At the r2SCAN+rVV10 level, Bi3Pt2Sb (space group P21, No. 4) shows a second-order elastic constant C46 of 0.2 GPa. At the r2SCAN meta-GGA level, Cl2Nd2O7Ta2 (space group C2/m, No. 12) shows a second-order elastic constant C46 of 2.9 GPa. At the r2SCAN+rVV10 level, RbS2Sb (space group P-1, No. 2) shows a second-order elastic constant C45 of -0.3 GPa, a second-order elastic constant C46 of -1.0 GPa and a second-order elastic constant C56 of -1.5 GPa. At the r2SCAN meta-GGA level, IrS2 (space group C2/m) shows a second-order elastic constant C11 of 315 GPa, a second-order elastic constant C12 of 97.7 GPa, a second-order elastic constant C13 of 96.3 GPa, a second-order elastic constant C22 of 277 GPa, a second-order elastic constant C23 of 70.6 GPa and a second-order elastic constant C33 of 119 GPa. According to r2SCAN meta-GGA, NdS6Y3 (space group P21/m, No. 11) has a second-order elastic constant C11 of 127 GPa, a second-order elastic constant C12 of 37.7 GPa, a second-order elastic constant C13 of 56.0 GPa, a second-order elastic constant C22 of 134 GPa, a second-order elastic constant C23 of 50.7 GPa and a second-order elastic constant C33 of 138 GPa. At the r2SCAN meta-GGA level, Al2BaPt (space group Cmcm, No. 63) shows a second-order elastic constant C44 of 24.1 GPa, a second-order elastic constant C55 of 58.3 GPa and a second-order elastic constant C66 of 13.5 GPa. At the r2SCAN meta-GGA level, ZrCrFe (space group Amm2) shows a second-order elastic constant C44 of 62.5 GPa, a second-order elastic constant C55 of 51.2 GPa and a second-order elastic constant C66 of 63.7 GPa. At the r2SCAN meta-GGA level, NZnZr6 (space group P-1, No. 2) shows a second-order elastic constant C45 of -1.4 GPa, a second-order elastic constant C46 of 4.4 GPa and a second-order elastic constant C56 of -12.8 GPa. At the r2SCAN meta-GGA level, NbPSc (space group Pnma, No. 62) shows a second-order elastic constant C44 of 113 GPa, a second-order elastic constant C55 of 77.7 GPa and a second-order elastic constant C66 of 113 GPa. According to r2SCAN meta-GGA, monoclinic O3SiZn pyroxene has a second-order elastic constant C46 of 14.2 GPa. According to r2SCAN+U, TaMoO4 (space group Cmmm) has a second-order elastic constant C11 of 505 GPa, a second-order elastic constant C12 of 26.6 GPa, a second-order elastic constant C13 of 214 GPa, a second-order elastic constant C22 of 411 GPa, a second-order elastic constant C23 of 124 GPa and a second-order elastic constant C33 of 443 GPa. At the r2SCAN+rVV10 level, CdCON2H4Cl2 (space group P-1, No. 2) shows a second-order elastic constant C45 of 1.6 GPa, a second-order elastic constant C46 of -3.9 GPa and a second-order elastic constant C56 of -1.4 GPa. At the r2SCAN meta-GGA level, Ca2Ag3TaO6 (space group C2/m) shows a second-order elastic constant C44 of 9.1 GPa, a second-order elastic constant C55 of 11.9 GPa, a second-order elastic constant C66 of 46.6 GPa, a second-order elastic constant C15 of 1.3 GPa, a second-order elastic constant C25 of -1.1 GPa and a second-order elastic constant C35 of -2.1 GPa. At the r2SCAN meta-GGA level, Gd2WO6 (space group P212121) shows a second-order elastic constant C11 of 233 GPa, a second-order elastic constant C12 of 102 GPa, a second-order elastic constant C13 of 108 GPa, a second-order elastic constant C22 of 227 GPa, a second-order elastic constant C23 of 92.9 GPa and a second-order elastic constant C33 of 213 GPa. At the r2SCAN meta-GGA level, Ag2OSr4 (space group I4/mmm, No. 139) shows a second-order elastic constant C11 of 62.2 GPa, a second-order elastic constant C12 of 26.5 GPa, a second-order elastic constant C13 of 24.0 GPa, a second-order elastic constant C33 of 46.5 GPa, a second-order elastic constant C44 of 15.2 GPa and a second-order elastic constant C66 of 25.9 GPa. At the r2SCAN meta-GGA level, AgSSc2 (space group Cmcm, No. 63) shows a second-order elastic constant C11 of 129 GPa, a second-order elastic constant C12 of 55.9 GPa, a second-order elastic constant C13 of 85.1 GPa, a second-order elastic constant C22 of 162 GPa, a second-order elastic constant C23 of 70.6 GPa and a second-order elastic constant C33 of 133 GPa. At the r2SCAN meta-GGA level, Au2P2Pb (space group Cmcm, No. 63) shows a second-order elastic constant C11 of 128 GPa, a second-order elastic constant C12 of 41.8 GPa, a second-order elastic constant C13 of 42.8 GPa, a second-order elastic constant C22 of 211 GPa, a second-order elastic constant C23 of 70.5 GPa and a second-order elastic constant C33 of 213 GPa. At the r2SCAN meta-GGA level, quaternary Heusler CoCrFeGa (space group F-43m, No. 216) shows a second-order elastic constant C11 of 191 GPa, a second-order elastic constant C12 of 104 GPa and a second-order elastic constant C44 of 133 GPa. At the r2SCAN meta-GGA level, B2Ba3Rh7 (space group R-3m, No. 166) shows a second-order elastic constant C11 of 193 GPa, a second-order elastic constant C12 of 74.3 GPa, a second-order elastic constant C13 of 75.6 GPa, a second-order elastic constant C33 of 181 GPa, a second-order elastic constant C44 of 26.4 GPa and a second-order elastic constant C14 of 3.4 GPa. At the r2SCAN meta-GGA level, La5Ni2Pd5 (space group C2/m, No. 12) shows a second-order elastic constant C46 of -5.7 GPa. According to r2SCAN meta-GGA, Ni6GeAs (space group P4/mmm) has a second-order elastic constant C11 of 305 GPa, a second-order elastic constant C12 of 163 GPa, a second-order elastic constant C13 of 161 GPa, a second-order elastic constant C33 of 305 GPa, a second-order elastic constant C44 of 96.8 GPa and a second-order elastic constant C66 of 99.1 GPa. At the r2SCAN+U level, Sr2ZnFeO6 (space group Fm-3m) shows a second-order elastic constant C11 of 221 GPa, a second-order elastic constant C12 of 96.6 GPa and a second-order elastic constant C44 of 71.9 GPa. At the r2SCAN meta-GGA level, AsPtSe2Y4 (space group P2/m, No. 10) shows a second-order elastic constant C11 of 115 GPa, a second-order elastic constant C12 of 44.9 GPa, a second-order elastic constant C13 of 60.9 GPa, a second-order elastic constant C22 of 135 GPa, a second-order elastic constant C23 of 54.4 GPa and a second-order elastic constant C33 of 112 GPa. At the r2SCAN+rVV10 level, Ba5Sb3F (space group I4/mcm) shows a second-order elastic constant C11 of 55.7 GPa, a second-order elastic constant C12 of 15.1 GPa, a second-order elastic constant C13 of 20.4 GPa, a second-order elastic constant C33 of 44.8 GPa, a second-order elastic constant C44 of 20.2 GPa and a second-order elastic constant C66 of 24.4 GPa. According to r2SCAN meta-GGA, LaMn4Sn6 (space group I-42m, No. 121) has a second-order elastic constant C11 of 91.3 GPa, a second-order elastic constant C12 of 12.5 GPa, a second-order elastic constant C13 of 26.6 GPa, a second-order elastic constant C33 of 99.1 GPa, a second-order elastic constant C44 of 35.1 GPa and a second-order elastic constant C66 of 21.4 GPa. According to r2SCAN meta-GGA, BiCY3 (space group Cmmm, No. 65) has a second-order elastic constant C44 of 44.8 GPa, a second-order elastic constant C55 of 37.5 GPa and a second-order elastic constant C66 of 32.6 GPa. According to r2SCAN meta-GGA, Ag2P2O7 (space group C2/m) has a second-order elastic constant C44 of 60.7 GPa, a second-order elastic constant C55 of 50.5 GPa, a second-order elastic constant C66 of 24.7 GPa, a second-order elastic constant C15 of 14.5 GPa, a second-order elastic constant C25 of 45.5 GPa and a second-order elastic constant C35 of 45.2 GPa. At the r2SCAN meta-GGA level, F2La2OSe (space group P63/m, No. 176) shows a second-order elastic constant C11 of 123 GPa, a second-order elastic constant C12 of 52.1 GPa, a second-order elastic constant C13 of 54.2 GPa, a second-order elastic constant C33 of 171 GPa and a second-order elastic constant C44 of 43.0 GPa. According to r2SCAN+rVV10, C4H14CuK2N6O8 (space group P21/c) has a second-order elastic constant C44 of 14.7 GPa, a second-order elastic constant C55 of 11.1 GPa, a second-order elastic constant C66 of 6.2 GPa, a second-order elastic constant C15 of -0.7 GPa, a second-order elastic constant C25 of -0.6 GPa and a second-order elastic constant C35 of -4.0 GPa. According to r2SCAN+rVV10, C20H32Cl9In3P4 (space group P1) has a second-order elastic constant C44 of 4.9 GPa, a second-order elastic constant C55 of 4.0 GPa, a second-order elastic constant C66 of 4.3 GPa, a second-order elastic constant C14 of 0.4 GPa, a second-order elastic constant C15 of 1.5 GPa and a second-order elastic constant C16 of -1.4 GPa. At the r2SCAN+U level, Fe9Ga7O24 (space group P1, No. 1) shows a second-order elastic constant C44 of 77.8 GPa, a second-order elastic constant C55 of 58.4 GPa, a second-order elastic constant C66 of 91.1 GPa, a second-order elastic constant C14 of -1.8 GPa, a second-order elastic constant C15 of 1.6 GPa and a second-order elastic constant C16 of -2.2 GPa. At the r2SCAN+U level, Ag2CuFeO4 (space group P2/m, No. 10) shows a second-order elastic constant C46 of 0.0 GPa.